We ran r²SCAN on Ba2ThSb4 (space group R-3m) and found that its ΔE_f is -1.04 eV atom⁻¹.
When Zr3Ni3Sb4 (space group I-43d) is calculated with r²SCAN, the ΔE_f is -0.72 eV atom⁻¹.
When tetragonal intermetallic Hf₃Ir₂Pt₁₃Sn₂ (space group P4mm, tetragonal) is calculated with GGA-PBE, the ΔE_f is -0.75 eV atom⁻¹.
We ran r²SCAN on Ti3IrH4 (space group R32) and found that its ΔE_f is -0.49 eV atom⁻¹.
We ran GGA-PBE on monoclinic TbTm₂NbO₇ (terbium thulium niobium oxide) (space group Cm, monoclinic) and found that its ΔE_f is -3.35 eV atom⁻¹.
We ran r²SCAN+U on orthorhombic CeAcSc₂O₆ (cerium actinium scandium oxide) (space group Pmc2₁, orthorhombic) and found that its ΔE_f is -3.90 eV atom⁻¹.
We ran r²SCAN+rVV10 on (H3O)NaH3IO6 (space group R3) and found that its ΔE_f is -0.97 eV atom⁻¹.
When monoclinic KAg₃Bi₂O₆ (potassium silver bismuth oxide) (space group C2, monoclinic) is calculated with r²SCAN, the ΔE_f is -0.86 eV atom⁻¹.
We ran r²SCAN on trigonal SrCo₂O₆ (strontium cobalt oxide) (space group P3̄1m, trigonal) and found that its ΔE_f is -1.43 eV atom⁻¹.
When tetragonal ThV₂O₆ (thorium vanadium oxide) (space group P4/mmm, tetragonal) is calculated with r²SCAN, the ΔE_f is -3.09 eV atom⁻¹.
When hexagonal LiVCl₃ (lithium vanadium chloride) (space group P6₃22, hexagonal) is calculated with HSE, the ΔE_f is -1.88 eV atom⁻¹.
When CsHoF4 (space group C2/m) is calculated with r²SCAN, the ΔE_f is -3.99 eV atom⁻¹.
When triclinic Pb₂HgCrO₆ (lead mercury chromium oxide) (space group P1̄, triclinic) is calculated with GGA-PBE, the ΔE_f is -1.34 eV atom⁻¹.
We ran r²SCAN on cubic intermetallic Sc₂MgIn (space group Fm3̄m, cubic) and found that its ΔE_f is -0.35 eV atom⁻¹.
We ran r²SCAN on Rb2NaPdF6 (space group I4/mmm) and found that its ΔE_f is -2.49 eV atom⁻¹.
We ran HSEsol on Zr4I5Br3 (space group Pm) and found that its ΔE_f is -1.24 eV atom⁻¹.
We ran r²SCAN+U on trigonal Ni₄Mn₅F₁₈ (nickel manganese fluoride) (space group P321, trigonal) and found that its ΔE_f is -2.64 eV atom⁻¹.
When cubic NaGdAg₆O₈ (sodium gadolinium silver oxide) (space group Pm3̄, cubic) is calculated with r²SCAN, the ΔE_f is -0.89 eV atom⁻¹.
Experimentally, Cs2S (Pnma) has a formation enthalpy of -339.5 kJ/mol (298 K). We ran r²SCAN+rVV10 on Cs2S (space group Pnma) and found that its ΔE_f is -1.28 eV atom⁻¹.
Experiment gives FeSi (P213) a formation enthalpy of -19.2 kcal/mol (298 K, listed as formation energy). We ran r²SCAN on epsilon-FeSi (space group P2₁3, cubic) and found that its ΔE_f is -0.28 eV atom⁻¹.
We ran r²SCAN+U on tetragonal La₂FeMoO₈ (lanthanum iron molybdenum oxide) (space group I4̄, tetragonal) and found that its ΔE_f is -2.63 eV atom⁻¹.
We ran r²SCAN+U on triclinic Mn₄FeCr₃F₂₀ (manganese iron chromium fluoride) (space group P1̄, triclinic) and found that its ΔE_f is -2.92 eV atom⁻¹.
We ran r²SCAN on orthorhombic ordered Zr₁.₅Ti₀.₅Rh (space group Fmm2, orthorhombic) and found that its ΔE_f is -0.54 eV atom⁻¹.
When LiY2FeO6 (space group P21/c) is calculated with GGA-PBE, the ΔE_f is -2.53 eV atom⁻¹.
When cubic intermetallic NpCo₂Al (space group Fm3̄m, cubic) is calculated with r²SCAN, the ΔE_f is -0.20 eV atom⁻¹.
When Na5GaGe2 (space group P21/m) is calculated with r²SCAN, the ΔE_f is -0.20 eV atom⁻¹.
We ran HSE on NaCdP (space group Pnma) and found that its ΔE_f is -0.40 eV atom⁻¹.
We ran r²SCAN on tetragonal intermetallic Pa₂Rh₂Sn (space group P4/mbm, tetragonal) and found that its ΔE_f is -0.85 eV atom⁻¹.
When KMgScSe3 (space group R3m) is calculated with r²SCAN+rVV10, the ΔE_f is -1.72 eV atom⁻¹.
We ran r²SCAN on rhombohedral Zr₂CS (space group R3m, rhombohedral) and found that its ΔE_f is -1.53 eV atom⁻¹.
We ran r²SCAN on cubic NiV₂S₄ (nickel vanadium sulfide) (space group Fd3̄m, cubic) and found that its ΔE_f is -0.99 eV atom⁻¹.
When Cr3N2 (space group I4/mmm) is calculated with r²SCAN, the ΔE_f is -0.61 eV atom⁻¹.